compound; case; theory; remark; result
β-Ga₂O₃; substitutional Ge on the Ga site paired with substitutional Mg on the Ga site (Ge_Ga–Mg_Ga), charge 0, on the Ga site with 4 O at 1.84 to 1.87 Å and the Ga site with 6 O at 1.94 to 2.07 Å, atom: O with 1 Ge at 1.74 Å, 1 Ga at 1.98 Å and 1 Mg at 2.08 Å, 1.7 Å from the defect; PBEsol ΔSCF on r²SCAN geometries; such values missed their lab check; "ΔEB(O 1s) relative to the same site in the perfect lattice 0.30 eV; O 1s binding energy minus its site-averaged value in the defect-free lattice 0.09 eV"
amorphous HfSiO4; reaction Si-O + NH3 → Si-NH2 + H-O of one molecule with one Si-O bond, at one 1.6 Å bond picked for a low transition state, with the attacked Si bonded to 4 O, and the leaving O to 2 Si at an angle of 130° to the bond; PBE0-D3(BJ) on r²SCAN+rVV10 geometries; a learned potential made the glass; "calculated Eg(Γ) before the molecule arrives 6.72 eV; calculated reactant-state energy gap of the cell at the Gamma point (molecule alongside) 6.77 eV"